revPBE gives a (100)-oriented surface of orthorhombic NbFeO4 [Cmmm] (13.0 Å film) (remark: not the ground state) a work function of 5.64 eV.
MACE-MPA-0 (machine-learned potential) gives a neutral silicon vacancy defect (VSi) (site 6 of 10) in monoclinic Ge2Si5 [Cm] (42-atom cell, Si-rich) a defect formation energy of 2.06 eV.
rSCAN predicts that a (010)-oriented surface of orthorhombic ZnHg2Te3 [Imm2] (13.8 Å film) (remark: doubtful: it includes the strain energy of another functional's geometry) has a surface energy of 0.15 J/m².
PBE0 gives orthorhombic Ga2In3P3As2 [Imm2] a calculated smallest direct gap of 2.014 eV.
LDA gives monoclinic Na4SiGeO6 [Cm] a lattice constant a of 6.085 Å, a lattice constant b of 10.57 Å and a lattice constant c of 9.563 Å.
r²SCAN+D3(BJ) gives a slab model of the (100) surface of MgSiO3 (about 12 Å thick (on the ordered crystal's own axes), with S for the outermost O) an ionization potential of 6.13 eV.
PBE predicts that the (0001) surface of hcp Zn [P63/mmc] (12.3 Å film) has a mean distance to the nearest neighbour of 2.656 Å, a distance between the film's outermost nuclei of 9.599 Å and a shortest distance between two atoms of 2.656 Å.
r²SCAN+rVV10 gives Pb substituting for In (next to 1 In and 3 Te) in In3GaTe2Se2 [P3m1] (1 in 12) (remark: doubtful: the moment doesn't fit the electron count, so bands are partly filled on this k-mesh) a net spin moment of the cell of 0.707 μB and a largest spin moment on one atom of 0.087 μB.